Computed values

Calculations on Be4Te3Se (space group P-43m) with PET-MAD-S 1.6 (machine-learned potential) yield an energy of mixing ΔE_mix (reference states: BeTe and BeSe, both in space group F-43m) of 25.29 meV atom⁻¹.